Computed values

According to PBE0-D3(BJ)/SMD//B3LYP-D4 with no outer waters and a literature proton hydration energy, the ionization of the monoanion [GeF$_4$(OH)(H$_2$O)]⁻ to the dianion [GeF$_4$(OH)$_2$]²⁻ and H⁺ in aqueous media (remark: the same calculation in ωB97M-V/SMD missed its lab check; the method's mean absolute error on like measurements is 4.1 log units) has a pKa at 25 °C of 8.5.
According to PBE0-D3(BJ)/SMD//B3LYP-D4 with 12 explicit outer waters, the ionization of the monoanion [MoO$_2$Cl$_2$(OH)(H$_2$O)]⁻ to the dianion [MoO$_3$Cl$_2$(H$_2$O)]²⁻ and H⁺ in aqueous media (remark: the same calculation in ωB97M-V/SMD missed its lab check; the method's mean absolute error on like measurements is 2.2 log units) has a pKa at 25 °C of 0.7.
At the PBE0-D3(BJ)/SMD//B3LYP-D4 with 12 explicit outer waters level, the loss of H⁺ from the neutral complex [Ru(C$_6$H$_5$O$_7$)(H$_2$O)$_3$] to give [Ru(C$_6$H$_5$O$_7$)(OH)(H$_2$O)$_2$]⁻ in water (ligand, in any protonation state: citrate) (remark: the same calculation in ωB97M-V/SMD missed its lab check; the method's mean absolute error on like measurements is 2.2 log units) shows a pKa at 25 °C of 3.3.
At the ωB97M-V/SMD//B3LYP-D4 with 12 explicit outer waters level, the aqueous equilibrium [NiCl(H2O)5]⁺ ⇌ [NiCl(OH)(H2O)4] + H⁺ (remark: this method missed its lab check; the method's mean absolute error on like measurements is 1.6 log units) shows a pKa at 25 °C of 8.5 and a standard Gibbs energy of reaction at 25 °C of 48.3 kJ/mol.
At the ωB97M-V/SMD//B3LYP-D4 with no outer waters and a literature proton hydration energy level, the loss of H⁺ from [Sr(OH)(H$_2$O)$_7$]⁺ to give [Sr(OH)$_2$(H$_2$O)$_6$] in water (remark: this method missed its lab check; the method's mean absolute error on like measurements is 4.1 log units) shows a pKa at 25 °C of 15.7 and a standard Gibbs energy of reaction at 25 °C of 89.6 kJ/mol.
At the ωB97M-V/SMD//B3LYP-D4 with 12 explicit outer waters level, the aqueous equilibrium [Fe(C3H4N2)(H2O)5]³⁺ ⇌ [Fe(C3H4N2)(OH)(H2O)4]²⁺ + H⁺ (ligand, in any protonation state: imidazole) (remark: this method missed its lab check; the method's mean absolute error on like measurements is 1.6 log units; a structure keeps a stray imaginary mode) shows a pKa at 25 °C of 1.2 and a standard Gibbs energy of reaction at 25 °C of 6.9 kJ/mol.
At the r²SCAN-D4/SMD//B3LYP-D4 with 12 explicit outer waters level, the reaction [Pb(C$_2$H$_3$N$_3$)(H$_2$O)$_5$]²⁺ ⇌ [Pb(C$_2$H$_2$N$_3$)(H$_2$O)$_4$]⁺ + H$_2$O + H⁺ in aqueous solution (ligand, in any protonation state: 1,2,4-triazole) (remark: the same calculation in ωB97M-V/SMD missed its lab check; the method's mean absolute error on like measurements is 2.6 log units) shows a pKa at 25 °C of 6.5.
At the ωB97M-V/C-PCM//B3LYP-D4 with no outer waters and a literature proton hydration energy level, the aqueous-phase deprotonation reaction [Fe(OH)(H$_2$O)$_5$]²⁺ → [Fe(OH)$_2$(H$_2$O)$_4$]⁺ + H⁺ (remark: the same calculation in ωB97M-V/SMD missed its lab check) shows a pKa at 25 °C of -3.3.
At the r²SCAN-D4/SMD//B3LYP-D4 with no outer waters and a literature proton hydration energy level, the loss of H⁺ from the neutral complex [CrO$_2$F(OH)] to give [CrO$_3$F]⁻ in water (remark: the same calculation in ωB97M-V/SMD missed its lab check; the method's mean absolute error on like measurements is 4.0 log units) shows a pKa at 25 °C of -7.7.
At the ωB97M-V/SMD//B3LYP-D4 with 12 explicit outer waters level, the ionization of the monoanion [TeO$_2$(OH)(H$_2$O)]⁻ to the dianion [TeO$_2$(OH)$_2$]²⁻ and H⁺ in aqueous media (remark: this method missed its lab check; the method's mean absolute error on like measurements is 1.6 log units) shows a pKa at 25 °C of 12.5 and a standard Gibbs energy of reaction at 25 °C of 71.3 kJ/mol.
At the PBE0-D3(BJ)/SMD//B3LYP-D4 with 12 explicit outer waters level, the aqueous-phase deprotonation reaction [Al(NO$_3$)(H$_2$O)$_5$]²⁺ → [Al(NO$_3$)(OH)(H$_2$O)$_4$]⁺ + H⁺ (ligand, in any protonation state: nitrate) (remark: the same calculation in ωB97M-V/SMD missed its lab check; the method's mean absolute error on like measurements is 2.2 log units) shows a pKa at 25 °C of 4.1.
At the ωB97M-V/C-PCM//B3LYP-D4 with no outer waters and a literature proton hydration energy level, the aqueous equilibrium [CrF3(H2O)3] ⇌ [CrF3(OH)(H2O)2]⁻ + H⁺ (remark: the same calculation in ωB97M-V/SMD missed its lab check; a structure keeps a stray imaginary mode) shows a pKa at 25 °C of 7.3.
According to ωB97M-V/SMD//B3LYP-D4 with no outer waters and a literature proton hydration energy, the loss of H⁺ from the neutral complex [Ru(C$_2$H$_5$O$_7$P$_2$)(H$_2$O)$_4$] to give [Ru(C$_2$H$_5$O$_7$P$_2$)(OH)(H$_2$O)$_3$]⁻ in water (ligand, in any protonation state: 1-hydroxyethane-1,1-diphosphonate) (remark: this method missed its lab check; the method's mean absolute error on like measurements is 4.1 log units) has a pKa at 25 °C of 1.4 and a standard Gibbs energy of reaction at 25 °C of 8.0 kJ/mol.
At the PBE0-D3(BJ)/SMD//B3LYP-D4 with no outer waters and a literature proton hydration energy level, the loss of H⁺ from the neutral complex [Mn(OH)$_3$(H$_2$O)$_3$] to give [Mn(OH)$_4$(H$_2$O)$_2$]⁻ in water (remark: the same calculation in ωB97M-V/SMD missed its lab check; the method's mean absolute error on like measurements is 4.1 log units; a structure keeps a stray imaginary mode) shows a pKa at 25 °C of 10.8.
At the DLPNO-CCSD(T)/CBS//B3LYP-D4 plus ωB97M-V/SMD solvation with no outer waters and a literature proton hydration energy level, the reaction of [BF(OH)$_2$] with H$_2$O in water to give [BF(OH)$_3$]⁻ and H⁺ (remark: the same calculation in ωB97M-V/SMD missed its lab check; the method's mean absolute error on like measurements is 4.4 log units) shows a pKa at 25 °C of 7.7.
At the PBE0-D3(BJ)/SMD//B3LYP-D4 with no outer waters and a literature proton hydration energy level, the aqueous equilibrium [Ru(NH3)4(H2O)2]³⁺ ⇌ [Ru(NH3)4(OH)(H2O)]²⁺ + H⁺ (remark: the same calculation in ωB97M-V/SMD missed its lab check; the method's mean absolute error on like measurements is 4.1 log units) shows a pKa at 25 °C of 0.6.
At the r²SCAN-D4/SMD//B3LYP-D4 with 12 explicit outer waters level, the aqueous equilibrium [VOCl2(OH)(H2O)2] ⇌ [VO2Cl2]⁻ + 2 H2O + H⁺ (remark: the same calculation in ωB97M-V/SMD missed its lab check; the method's mean absolute error on like measurements is 2.6 log units; a species may have a lower form) shows a pKa at 25 °C of -1.3.
According to r²SCAN-D4/SMD//B3LYP-D4 with no outer waters and a literature proton hydration energy, H⁺ release from aqueous [Fe(C$_4$H$_4$O$_6$)(H$_2$O)$_4$]⁺ with elimination of H$_2$O to form dissolved [Fe(C$_4$H$_3$O$_6$)(H$_2$O)$_3$] (ligand, in any protonation state: L-tartrate) (remark: the same calculation in ωB97M-V/SMD missed its lab check; the method's mean absolute error on like measurements is 4.0 log units) has a pKa at 25 °C of -0.5.
According to DLPNO-CCSD(T)/CBS//B3LYP-D4 plus ωB97M-V/SMD solvation with no outer waters and a literature proton hydration energy, the loss of H⁺ from [In(OH)$_2$(H$_2$O)$_4$]⁺ to give [In(OH)$_3$(H$_2$O)$_3$] in water (remark: the same calculation in ωB97M-V/SMD missed its lab check; the method's mean absolute error on like measurements is 4.4 log units) has a pKa at 25 °C of 7.8.
At the ωB97M-V/C-PCM//B3LYP-D4 with no outer waters and a literature proton hydration energy level, the loss of H⁺ from the neutral complex [GeF(OH)$_3$(H$_2$O)] to give [GeF(OH)$_4$]⁻ in water (remark: the same calculation in ωB97M-V/SMD missed its lab check) shows a pKa at 25 °C of 3.5.
At the r²SCAN-D4/SMD//B3LYP-D4 with no outer waters and a literature proton hydration energy level, the aqueous equilibrium [Ge(C2H3O2)(OH)4]⁻ + H2O ⇌ [Ge(C2H3O2)(OH)5]²⁻ + H⁺ (ligand, in any protonation state: acetate) (remark: the same calculation in ωB97M-V/SMD missed its lab check; the method's mean absolute error on like measurements is 4.0 log units) shows a pKa at 25 °C of 18.1.
At the DLPNO-CCSD(T)/CBS//B3LYP-D4 plus ωB97M-V/SMD solvation with no outer waters and a literature proton hydration energy level, the acid dissociation [YF$_3$(H$_2$O)$_4$] ⇌ [YF$_3$(OH)(H$_2$O)$_2$]⁻ + H$_2$O + H⁺ in aqueous solution (remark: the same calculation in ωB97M-V/SMD missed its lab check; the method's mean absolute error on like measurements is 4.4 log units) shows a pKa at 25 °C of 11.9.
According to ωB97M-V/SMD//B3LYP-D4 with 12 explicit outer waters plus a DLPNO-CCSD(T) correction found without them, the aqueous equilibrium [AsO(OH)2]⁻ ⇌ [AsO2(OH)]²⁻ + H⁺ (remark: the same calculation in ωB97M-V/SMD missed its lab check; the method's mean absolute error on like measurements is 1.9 log units) has a pKa at 25 °C of 13.4.
According to ωB97M-V/SMD//B3LYP-D4 with 12 explicit outer waters, the acid–base equilibrium [Au(H$_2$O)$_4$]³⁺ ⇌ H⁺ + [Au(OH)(H$_2$O)$_3$]²⁺ in aqueous medium (remark: this method missed its lab check; the method's mean absolute error on like measurements is 1.6 log units) has a pKa at 25 °C of -2.8 and a standard Gibbs energy of reaction at 25 °C of -15.7 kJ/mol.
According to ωB97M-V/SMD//B3LYP-D4 with 12 explicit outer waters plus a DLPNO-CCSD(T) correction found without them, the ionization of the monoanion [TeOF(OH)$_4$]⁻ to the dianion [TeO$_2$F(OH)$_3$]²⁻ and H⁺ in aqueous media (remark: the same calculation in ωB97M-V/SMD missed its lab check; the method's mean absolute error on like measurements is 1.9 log units) has a pKa at 25 °C of 8.2.
At the ωB97M-V/SMD//B3LYP-D4 with no outer waters and a literature proton hydration energy level, the aqueous equilibrium [Cu(C6H5O7)(H2O)3]⁻ ⇌ [Cu(C6H5O7)(OH)(H2O)]²⁻ + H2O + H⁺ (ligand, in any protonation state: citrate) (remark: this method missed its lab check; the method's mean absolute error on like measurements is 4.1 log units) shows a pKa at 25 °C of 7.7 and a standard Gibbs energy of reaction at 25 °C of 44.0 kJ/mol.
According to ωB97M-V/C-PCM//B3LYP-D4 with no outer waters and a literature proton hydration energy, the loss of H⁺ from H$_4$P$_2$O$_7$ to give H$_3$P$_2$O$_7$⁻ in water (ligand, in any protonation state: pyrophosphate) (remark: the same calculation in ωB97M-V/SMD missed its lab check) has a pKa at 25 °C of -1.5.
According to LC-ωPBE-D3(BJ)/SMD//B3LYP-D4 with no outer waters and a literature proton hydration energy, the acid dissociation [CdCl$_2$(H$_2$O)$_4$] ⇌ [CdCl$_2$(OH)(H$_2$O)$_2$]⁻ + H$_2$O + H⁺ in aqueous solution (remark: the same calculation in ωB97M-V/SMD missed its lab check; the method's mean absolute error on like measurements is 4.1 log units) has a pKa at 25 °C of 11.6.
According to r²SCAN-D4/SMD//B3LYP-D4 with no outer waters and a literature proton hydration energy, the aqueous-phase deprotonation reaction [Ga(H$_3$SiO$_4$)(H$_2$O)$_5$]²⁺ → [Ga(H$_3$SiO$_4$)(OH)(H$_2$O)$_4$]⁺ + H⁺ (ligand, in any protonation state: silicate) (remark: the same calculation in ωB97M-V/SMD missed its lab check; the method's mean absolute error on like measurements is 4.0 log units) has a pKa at 25 °C of -1.0.
At the r²SCAN-D4/SMD//B3LYP-D4 with 12 explicit outer waters level, the loss of H⁺ from C$_2$H$_4$O$_3$ to give C$_2$H$_3$O$_3$⁻ in water (ligand, in any protonation state: glycolate) (remark: the method's mean absolute error on like measurements is 2.0 log units) shows a pKa at 25 °C of 2.1.
According to r²SCAN-D4/SMD//B3LYP-D4 with no outer waters and a literature proton hydration energy, the loss of H⁺ from the neutral complex [SbF(OH)$_2$(H$_2$O)] to give [SbF(OH)$_3$]⁻ in water (remark: the same calculation in ωB97M-V/SMD missed its lab check; the method's mean absolute error on like measurements is 4.0 log units) has a pKa at 25 °C of 9.6.
According to r²SCAN-D4/SMD//B3LYP-D4 with 12 explicit outer waters, the aqueous equilibrium [Si(C2H4NO2)2(OH)2] + H2O ⇌ [Si(C2H4NO2)2(OH)3]⁻ + H⁺ (ligand, in any protonation state: glycinate) (remark: the same calculation in ωB97M-V/SMD missed its lab check; the method's mean absolute error on like measurements is 2.6 log units) has a pKa at 25 °C of 11.9.